Calculated properties

| crystal | space group | case | functional | remark | result |
|---|---|---|---|---|---|
| Ti6Mn5Pt (100) | Immm | Ti6Mn5Pt termination above Ti6Mn5Pt | r²SCAN | - | local moment on the manganese atoms nearest the surface 3.26 Bohr magnetons; local moment on the titanium atoms nearest the surface 1.02 Bohr magnetons |
| Rb4Fe2O5 (010) | C2/c | Rb termination above Rb and 2 O | r2SCAN+U | - | local moment on the iron atoms nearest the surface 3.56 Bohr magnetons |
| CdInPS (01-18) | R3m | CdInPS termination above CdInPS, from the bulk band edges | HSE06 | - | VBM depth below vacuum 5.83 eV |
| La6N3SeS2 | C2/m | (001) surface, ending in half a plane of Se over La | r²SCAN | - | surface energy σ 1.08 J m-2 |
| kesterite Ag2ZnSiSe4 | - | hydrogen interstitial (H_i) | HSE06 | - | (+/−) charge transition level above the VBM 1.39 eV; (+/−) charge transition level below the CBM 0.58 eV |
| CePd2As2 (103) | I4/mmm | Pd termination above As | r²SCAN | - | average surface stress (fxx + fyy)/2 (positive in tension) 1.1 N/m |
| CsSbSe2 (100) | P21/c | CsSe termination above Se, from the bulk band edges | HSE06 | - | electron affinity (EA) 2.52 eV |
| ordered ZnTe0.5S0.5 | Cm | antisite sulfur on the tellurium sublattice (S_Te), 2a site at x = 0.67, y = 0, z = 0.53, growth conditions giving the lowest defect formation energy | r2SCAN with HSE06 band edges | - | formation energy (EF = Eg/2) 0.22 eV |
| Cs2RbInP2 | Ibam | antisite cesium on the rubidium sublattice (Cs_Rb) | r2SCAN+rVV10 with HSE06 band edges | - | (+/0) charge transition level above the VBM 0.07 eV; (+/0) charge transition level below the CBM 1.48 eV |
| Pr(HF)(BF4)2F (10-1) | P21/m | F (out of 4 F) termination above F (out of F2B), H, FB (out of F2B), 3 F (out of 4 F) and FB | r²SCAN | - | surface energy σ 0.37 J m-2 |
| Ca4PNSe | Cmcm | (110) surface, ending in half a plane of Ca over Ca, from the bulk band edges | r²SCAN | - | VBM depth below vacuum 2.10 eV |
| A-La2O3 | - | carbon atom occupying a lanthanum lattice site (C_La) | HSE06 | C_La can rearrange into a lower defect; another spin is within 0.1 eV | M_tot (q = +4) 3 Bohr magnetons |